Simulation summary

At the harmonic transition-state theory on r2SCAN+rVV10//rev-vdW-DF2 level, the conversion of adsorbed Ir(acac)3 into adsorbed Ir(CH3C(O)CC(CH3)O)(acac)2 plus adsorbed H on Ir(211) covered beforehand with 5.5 O per nm² (1.82 nm² cell, acac: acetylacetonate) (remark: the same calculation in rev-vdW-DF2 missed its lab check on clean surfaces' barriers; the layer rearranges into a higher form than its reference, and a lower one may exist; the search may have missed a lower arrangement of the layer; any barrier to entering the layer is left out; may be too fast, as any rise to the separated fragments isn't counted) shows a log10 of the probability of reaction per impinging gas molecule at 300 °C, provided the layer does not block it of 0.0.
At the harmonic transition-state theory on RPBE//rev-vdW-DF2 level, the reaction HCHO* → CH2* + O* on Ru(0001) precovered with 2.5 acac per nm² (1.59 nm² cell, acac: acetylacetonate) (remark: the barrier may be too high, as the path starts above the reactants' lowest state; any barrier to entering the layer is left out) shows a log10 of the probability of reaction per impinging gas molecule at 300 °C, provided the layer does not block it of -10.7.
According to harmonic transition-state theory on rev-vdW-DF2, the reaction Mo(CH2CHCH2)Cp(CO)2* → Mo(cyclo[CCHCHCHCH])(CH2CHCH2)(CO)2* + H* on Mo(321) precovered with 10.8 O per nm² (1.67 nm² cell) (remark: this method missed its lab check on clean surfaces' barriers; the barrier may be far too high, as the path may not begin at the reactant's lowest pose; any barrier to entering the layer is left out; may be too fast, as any rise to the separated fragments isn't counted) has a log10 of the probability of reaction per impinging gas molecule at 300 °C, provided the layer does not block it of -7.1.